| formula | space group | theory | result |
|---|---|---|---|
| KNaSn2F6 | R3 | r²SCAN | Sn–F nearest-neighbor distance 2.06 angstrom; Na–F nearest-neighbor distance 2.37 angstrom; K–F nearest-neighbor distance 2.53 angstrom |
| C3H6N4O5 | P21/c | r²SCAN+rVV10 | C–H nearest-neighbor distance 1.08 angstrom; O–N nearest-neighbor distance 1.22 angstrom; shortest N–N distance 1.38 angstrom; C–O nearest-neighbor distance 1.42 angstrom |
| orthorhombic Ga3Zn2Sc | Cmmm | r²SCAN | shortest Zn–Zn distance 2.70 angstrom; Zn–Ga nearest-neighbor distance 2.74 angstrom; Sc–Ga nearest-neighbor distance 2.82 angstrom |
| monoclinic V2Ti2N3 | C2/m | r²SCAN | V–N nearest-neighbor distance 2.00 angstrom; Ti–N nearest-neighbor distance 2.06 angstrom |